Simulation summary

According to DFT (r2SCAN), ordered Ge₀.₅Si₀.₅O₂ [I4̄] (remark: signs depend on the cell's orientation) has an ionic Pockels tensor component r63^ion of -0.42 pm/V, an ionic Pockels tensor component r41^ion of -0.33 pm/V, an ionic Pockels tensor component r51^ion of 0.61 pm/V and an ionic Pockels tensor component r13^ion of 0.40 pm/V.
According to r2SCAN and r2SCAN+rVV10, MgInAlSe4 [I-4] (remark: signs depend on the cell's orientation) has an ionic Pockels tensor component r41^ion of -0.94 pm/V, an ionic Pockels tensor component r63^ion of -0.11 pm/V, an ionic Pockels tensor component r51^ion of -0.08 pm/V and an ionic Pockels tensor component r13^ion of 0.21 pm/V.
According to DFT (r2SCAN), La₂SeSF₂ [P4mm] (remark: signs depend on the cell's orientation) has an ionic Pockels tensor component r13^ion of -0.64 pm/V, an ionic Pockels tensor component r33^ion of 0.67 pm/V and an ionic Pockels tensor component r51^ion of -0.03 pm/V.
At the r2SCAN and r2SCAN+rVV10 level, Rb₂HgSnTe₄ [I4̄2m] (remark: signs depend on the cell's orientation) shows an ionic Pockels tensor component r41^ion of 2.82 pm/V and an ionic Pockels tensor component r63^ion of -0.44 pm/V.
At the DFT (r2SCAN) level, AgMg₂GaS₄ [I4̄2m] (remark: signs depend on the cell's orientation) shows an ionic Pockels tensor component r63^ion of 0.63 pm/V and an ionic Pockels tensor component r41^ion of 0.22 pm/V.
According to DFT (r2SCAN), rhombohedral Ca3SiO5 [R3m] (remark: signs depend on the cell's orientation) has an ionic Pockels tensor component r33^ion of 1.36 pm/V, an ionic Pockels tensor component r13^ion of -0.81 pm/V, an ionic Pockels tensor component r51^ion of -0.48 pm/V and an ionic Pockels tensor component r22^ion of -0.34 pm/V.
At the r2SCAN and r2SCAN+rVV10 level, iodosyl trifluoride (IOF₃) [P2₁2₁2₁] (remark: signs depend on the cell's orientation) shows an ionic Pockels tensor component r63^ion of -2.10 pm/V, an ionic Pockels tensor component r52^ion of -1.87 pm/V and an ionic Pockels tensor component r41^ion of -1.82 pm/V.
According to r2SCAN and r2SCAN+rVV10, In₂AlAs₃ [I4̄m2] (remark: signs depend on the cell's orientation) has an ionic Pockels tensor component r51^ion of 0.75 pm/V and an ionic Pockels tensor component r13^ion of 1.10 pm/V.
At the DFT (r2SCAN) level, Mg₂ZnMoO₆ [R3] (remark: signs depend on the cell's orientation) shows an ionic Pockels tensor component r33^ion of -21.0 pm/V, an ionic Pockels tensor component r13^ion of -4.18 pm/V, an ionic Pockels tensor component r51^ion of -3.40 pm/V, an ionic Pockels tensor component r11^ion of 0.78 pm/V, an ionic Pockels tensor component r22^ion of -0.38 pm/V and an ionic Pockels tensor component r41^ion of -0.06 pm/V.
According to DFT (r2SCAN), SrAl₄S₇ [Pmn2₁] (remark: signs depend on the cell's orientation) has an ionic Pockels tensor component r33^ion of 2.64 pm/V, an ionic Pockels tensor component r23^ion of 2.30 pm/V, an ionic Pockels tensor component r13^ion of 1.38 pm/V, an ionic Pockels tensor component r51^ion of 0.76 pm/V and an ionic Pockels tensor component r42^ion of 0.04 pm/V.
According to DFT (r2SCAN), aluminum antimonate (AlSbO₄) [I4₁md] (remark: signs depend on the cell's orientation) has an ionic Pockels tensor component r13^ion of 0.30 pm/V, an ionic Pockels tensor component r51^ion of -0.17 pm/V and an ionic Pockels tensor component r33^ion of 0.29 pm/V.
According to DFT (r2SCAN), Al₂CTe [I4̄2d] (remark: signs depend on the cell's orientation) has an ionic Pockels tensor component r41^ion of -0.58 pm/V and an ionic Pockels tensor component r63^ion of -0.50 pm/V.